DFT results

With r²SCAN molecular dynamics, we obtain for a primary knock-on oxygen atom in SiO2 (silica) (α-quartz structure, bonded to 2 Si, 180-atom cell at 0 K, kicked about 3° off the line of one of its bonds, towards that neighbour, 3° from pointing at a bonded neighbour, 71° from the c axis, on a line that passes 0.1 Å from the Si atom 1.6 Å ahead, one trajectory after a recoil of 51.4 eV) (remark: the pseudopotentials are a few % off in the closest collision) a kinetic energy of the struck atom (at 313.14 fs) of 0.04 eV, a kinetic energy of the struck atom (at 470.82 fs) of 0.02 eV and a kinetic energy of the struck atom (at 702.04 fs) of 0.01 eV. Calculations on a Si vacancy containing 3 H atoms close to the interface between Si3N4 and the underlying Si(001) (1.2 Å into the Si from interface 1) with DFT-HSE06 (remark: one site in one model; its depth differs with its charge) yield a net spin moment (charge state +1) of 0.00 μB.